| Compound | Symmetry | Case | Method | Remark | Result |
|---|---|---|---|---|---|
| La6NiAu2N | P2_1/c | Au-197 Moessbauer spectrometry | r²SCAN | - | QS(Au) 1.80 mm/s; electric field gradient Vzz at Au 15.5 ×10²¹ V/m²; gold electric field gradient (EFG) asymmetry parameter 0.78 |
| LaF3 | P-3c1 | electrons | HSE06+SOC | The electrons are so heavy that they may hop rather than move in bands, which the calculation assumes | (S²σ/τ)_max at T = 300 K 3.9 ×10¹⁰ W/(m K² s); (S²σ/τ)_max at T = 600 K 2.3 ×10¹⁰ W/(m K² s); (S²σ/τ)_max at T = 900 K 1.5 ×10¹⁰ W/(m K² s) |